5-layer stack of BN in Ab Ba Ac Cb Bc stacking, stacking sequence read from the bottom up, capital letters denote anions
functional: r2SCAN+rVV10
remark: not checked against measurements
CBM energy at the M point referenced to the top-surface vacuum level: -1.190 eV
layer 1 character of the conduction-band minimum (bottom layer = 1): 1 %
layer 2 character of the conduction-band minimum (bottom layer = 1): 8 %
layer 3 character of the conduction-band minimum (bottom layer = 1): 23 %
layer 4 character of the conduction-band minimum (bottom layer = 1): 45 %
layer 5 character of the conduction-band minimum (bottom layer = 1): 23 %